Computed values

crystal	system	functional	remark	result
splitting of surface-bound SiH<sub>3</sub>OC(CH<sub>3</sub>)(CHC(CH<sub>3</sub>)(O)) into acac* and SiH<sub>3</sub>* on the Co/Si-terminated (100) facet of CoSi	acac: acetylacetonate	harmonic transition-state theory on rev-vdW-DF2	this method missed its lab check on barriers; a lower, chelated state may have been missed; it probably has a faster way to split	log10 of the forward rate constant in s⁻¹ (200 °C) 1.2; log10 of the forward rate constant in s⁻¹ (300 °C) 3.2; log10 of the forward rate constant in s⁻¹ (400 °C) 4.6
SiF(a) → F(a) + Si(a) on the NiSi<sub>2</sub>(111) surface terminated by Si	-	harmonic transition-state theory on optB88-vdW//rev-vdW-DF2	the same calculation in rev-vdW-DF2 missed its lab check on barriers	log10 of the forward rate constant in s⁻¹ (200 °C) 7.9; log10 of the forward rate constant in s⁻¹ (300 °C) 8.7; log10 of the forward rate constant in s⁻¹ (400 °C) 9.3; log10 of the backward rate constant in s⁻¹ (300 °C, per site at unit coverages) 3.3
elementary step AlHI<sub>2</sub>* + * → AlI<sub>2</sub>* + H* on Al<sub>3</sub>Ta(110) with Al termination	-	harmonic transition-state theory on r2SCAN+rVV10//rev-vdW-DF2	the same calculation in rev-vdW-DF2 missed its lab check on barriers	log10 of the forward rate constant in s⁻¹ (200 °C) 5.7; log10 of the forward rate constant in s⁻¹ (300 °C) 7.1; log10 of the forward rate constant in s⁻¹ (400 °C) 8.2; log10 of the reaction probability per collision from the gas (300 °C) 0.0
surface reaction CH<sub>2</sub>CCC(ads) + O(ads) → CHCCC(ads) + OH(ads) on Ru(0001)	-	harmonic transition-state theory on RPBE//rev-vdW-DF2	-	log10 of the forward rate constant in s⁻¹ (200 °C, per site at unit coverages) -4.4; log10 of the forward rate constant in s⁻¹ (300 °C, per site at unit coverages) -1.3; log10 of the forward rate constant in s⁻¹ (400 °C, per site at unit coverages) 1.0; log10 of the backward rate constant in s⁻¹ (300 °C, per site at unit coverages) 3.5
surface reaction MoO<sub>2</sub>(C<sub>2</sub>H<sub>5</sub>)Cl(ads) + H(ads) → MoO<sub>2</sub>Cl(ads) + C<sub>2</sub>H<sub>6</sub>(ads) on Mo(110)	-	harmonic transition-state theory on rev-vdW-DF2	this method missed its lab check on barriers; further bonds break past the saddle	log10 of the forward rate constant in s⁻¹ (200 °C, per site at unit coverages) 0.2; log10 of the forward rate constant in s⁻¹ (300 °C, per site at unit coverages) 2.6; log10 of the forward rate constant in s⁻¹ (400 °C, per site at unit coverages) 4.2; log10 of the backward rate constant in s⁻¹ (300 °C, per site at unit coverages) 5.1
acetylacetonate release Rh(C<sub>2</sub>H<sub>4</sub>)(acac)* → Rh(C<sub>2</sub>H<sub>4</sub>)* + acac* on rhodium (211)	acac: acetylacetonate	harmonic transition-state theory on optB88-vdW//rev-vdW-DF2	the same calculation in rev-vdW-DF2 missed its lab check on barriers	log10 of the forward rate constant in s⁻¹ (200 °C) 9.9; log10 of the forward rate constant in s⁻¹ (300 °C) 10.5; log10 of the forward rate constant in s⁻¹ (400 °C) 10.9; log10 of the backward rate constant in s⁻¹ (300 °C, per site at unit coverages) 6.7
the reaction SiHI3* → SiHI2* + I* on Ru/Si-terminated CsCl-type RuSi(110)	-	harmonic transition-state theory on rev-vdW-DF2	this method missed its lab check on barriers; it probably has a faster way to split; DFT didn't follow the whole path	log10 of the forward rate constant in s⁻¹ (200 °C) 11.7; log10 of the forward rate constant in s⁻¹ (300 °C) 11.8; log10 of the forward rate constant in s⁻¹ (400 °C) 11.9; log10 of the backward rate constant in s⁻¹ (300 °C, per site at unit coverages) -5.3; log10 of the reaction probability per collision from the gas (300 °C) 0.0
reaction Ir(cod)(Cp)* → Ir(cyclo[CCH2CH2CHCHCH2CH2CH])(Cp)* + H* on Ir(211)	cod: 1,5-cyclooctadiene	harmonic transition-state theory on RPBE//rev-vdW-DF2	-	log10 of the forward rate constant in s⁻¹ (200 °C) 9.7; log10 of the forward rate constant in s⁻¹ (300 °C) 10.2; log10 of the forward rate constant in s⁻¹ (400 °C) 10.5; log10 of the backward rate constant in s⁻¹ (300 °C, per site at unit coverages) -11.2; log10 of the reaction probability per collision from the gas (300 °C) -9.1